Simulation summary

| compound | case | functional | remark | result |
|---|---|---|---|---|
| interstitial O near the SiO2/Si0.75Ge0.25(110) interface, with the Si0.75Ge0.25 strained to Si | 3.3 Å inside a-SiO2 from interface 1, Si coordination number 2 (q = 0) and 2 (q = -2) | HSE06 | one site in one model; its rebonding leaves an atom further out short of a bond; this method missed its lab check | ε(0/-1) − E_VBM, Si0.75Ge0.25 0.41 eV; CTL (0/-1) depth below the Si0.75Ge0.25 CBM 0.49 eV; ε(0/-1) − E_VBM, a-SiO2 4.22 eV; trap depth below the conduction band of amorphous SiO2, 0/-1 transition 3.25 eV |
| Au on Si's site near the interface of pseudomorphic Si0.75Ge0.25 on Si(001) | 2.1 Å into the Si0.75Ge0.25 from interface 1, at a site bonded to 4 Si | TASK | one site in one model; one charge is only metastable | ε(+1/0) − E_VBM, Si0.75Ge0.25 -0.04 eV; ε(-1/-2) − E_VBM, Si0.75Ge0.25 0.84 eV |